1. initially bare Ge(100), with buckled dimers (p(2×2)), then modified (added HF: 0.8 per nm²), recoil ejection of F from the surface, kick along the outward normal to the F atom, which has 1 F-Ge bond to the surface and is outermost, 1.28 nm² cell at 0 K, one trajectory after a recoil of 5.239 eV: r²SCAN molecular dynamics greatest force pulling the F back 3.09 eV/Å, rise of the F at the greatest force 0.45 Å, angle of its flight from the normal (as the F comes clear) 14 degrees, kinetic energy of its lateral motion (as the F comes clear) 0.05 eV, kinetic energy of the slab (as the F comes clear) 0.10 eV, largest displacement in the slab (as the F comes clear) 0.31 Å
2. ZB InP, defect pair of C replacing P and P on the In site, charge -1, C3v symmetry, local vibrational mode: the 3rd highest of 6, 2-fold degenerate, in a phonon gap: PBEsol at r²SCAN's lattice (remark: its lab check passed, but had no case like this) harmonic wavenumber (64-site cell, one k-point) 241 cm-1
3. non-crystalline Ga-Zn oxide of metal composition Ga:Zn = 5:1, Ga atom (bonded to 5 O at 1.86 to 2.04 Å), defect-free quenched configuration #3: LAK on r²SCAN geometries (remark: such values missed their lab check; a learned potential made the glass) quadrupole coupling C_Q of ⁷¹Ga 18.4 MHz
4. diamond cubic Si (#227), defect pair of a substitutional Te impurity and a F interstitial, charge 0, spin 1/2, about C3v symmetry, nucleus: Si with 4 Si at 2.35 to 2.36 Å, 5.78 Å from the atom with the most spin, mean of 3 alike: r²SCAN on HSE06 geometries (remark: the cell is far too small for this state; sensitive to the k-mesh) net spin on the atom (in its Voronoi cell) 0.005 electrons
5. monoclinic ZrO2 (P21/c), C on O's site next to Nb on Zr's site, charge -1, on the O site with 4 Zr at 2.15 to 2.27 Å, atom: C with 1 Nb at 1.93 Å and 3 Zr at 2.20 to 2.28 Å, part of the defect: r²SCAN ΔSCF (remark: such values missed their lab check) initial-state part of the C 1s shift (relative to interstitial C at charge +4) -9.59 eV
6. one In atom on free-standing intact monolayer h-BN under 2% biaxial tension: r²SCAN+rVV10 (remark: this method missed its lab check) binding energy (at its deepest site, against the free atom, positive if bound) 0.33 eV, energy relative to the free atom (at the transition state for passing through) 8.42 eV, energy relative to bulk In (at its deepest site) 2.31 eV, energy relative to bulk In (at the transition state for passing through) 11.06 eV
7. dissociation of Al(CH$_{3}$)$_{2}$Cl* into Al(CH$_{3}$)Cl* and CH$_{3}$* on the Al/Rh-terminated RhAl(110) surface precovered with 15.8 Rh atoms per nm², surface cell area 1.01 nm²: harmonic transition-state theory on optB88-vdW//rev-vdW-DF2 (remark: the same calculation in rev-vdW-DF2 missed its lab check on clean surfaces' barriers; no saddle, as the path falls straight to the products; may be too fast, as any rise to the separated fragments isn't counted) log10 of the reaction probability per collision from the gas (300 °C) 0.0
8. thermal ALD of CuAl on Al/Cu-terminated η2-CuAl(001) (axes b < c < a) from [Cu(iPr-amd)]2, then Al(CH3CH(CH2)CH3)3, doses: 10 Pa for 2 s then 100 Pa for 10 s, with 5 s purges, iPr-amd: N,N'-diisopropylacetamidinate: a mean-field microkinetic model on RPBE//rev-vdW-DF2 (worse than guessing on published processes) (remark: this model missed its lab check; growth from the precursor alone may be false; the precursor already loosens a ligand as it lands; the model has no sink for the precursor's carbon, so any that stays limits growth; no growth of CuAl; that may be false, as this functional puts deposition too far uphill) net Al growth per cycle (100 °C) 0.00 atoms/nm², net Cu growth per cycle (100 °C) 0.00 atoms/nm²
9. amorphous In-Ga-Zn oxide (In:Ga:Zn = 3:1:1), O atom (bonded to 2 In and 1 Ga; to 1 In, 1 Ga and 1 Zn without the defect; 2.50 Å from the defect) at an O vacancy holding two H (charge 0; as two H on metals; the missing O was bonded to 4 In; nearest metals In at 2.1 Å, In at 2.2 Å, In at 2.4 Å, In at 2.6 Å and In at 3.8 Å): HSE06 on r²SCAN geometries (remark: such values missed their lab check; a learned potential made the glass; the structure isn't a minimum in HSE06) quadrupole coupling C_Q of ¹⁷O 6.31 MHz
10. cubic BN, Pt interstitial: DD-RSH-CAM (remark: a lower state may be missing; a further charge may be stable; this method missed its lab check) highest stable charge 2 e
11. amorphous In-Zn oxide (In:Zn = 1:2), O atom (bonded to 2 In and 2 Zn; 3.74 Å from the defect) at interstitial H (charge +1; as a hydroxyl; nearest metals Zn at 2.5 Å, In at 2.6 Å, Zn at 2.6 Å, Zn at 2.6 Å and In at 3.0 Å): r²SCAN (remark: such values missed their lab check; a learned potential made the glass; includes a lasting rearrangement of the glass) quadrupole coupling C_Q of ¹⁷O -2.90 MHz, field-gradient asymmetry η 0.30
12. reaction 3/2 Mo2N(s) + MoOCl4(g) → 2 MoCl2(s) + 1/2 MoO2(s) + 3/2 MoN(s): optB88-vdW//rev-vdW-DF2 (remark: this method missed its lab check, putting depositions too far uphill) electronic reaction energy -3.27 eV, reaction free energy with each gas at 1 bar (200 °C) -1.99 eV, reaction free energy with each gas at 1 bar (300 °C) -1.74 eV, reaction free energy with each gas at 1 bar (400 °C) -1.49 eV